Simulation summary

Calculations on CO on bare tetragonal rutile SnO$_2$(110) (molecular adsorption, coverage 0.78 nm⁻²) with r²SCAN+rVV10 (remark: electrons probably enter the slab's conduction band, so it's sensitive to the cell and method; a lower structure may have been missed; a bond of the surface opens) yield a length of the shortest adsorbate-to-surface C-O bond of 1.33 angstrom and a largest change in carbon-oxygen bond length on adsorption of 0.059 angstrom.
With vdW-DF2, we obtain for trifluoroacetylacetone (enol) adsorbed on Ir(111), with a quarter layer of O in fcc hollows (2×2) (molecular adsorption, coverage 0.98 nm⁻²) (remark: a bond of the surface opens) a length of the shortest adsorbate-to-surface C-O bond of 1.33 angstrom.
With vdW-DF2, we obtain for 1,3-dimethylimidazol-2-ylidene adsorbed on TiN(111), with a full layer of O in the places of the next N, and H on one O in three (molecular adsorption, coverage 1.08 nm⁻²) (remark: the search probably missed a loosely bound state; an idealized termination; at best metastable, as a reacted form is lower in r2SCAN+rVV10; a bond of the surface opens) a length of the shortest adsorbate-to-surface C-O bond of 1.27 angstrom.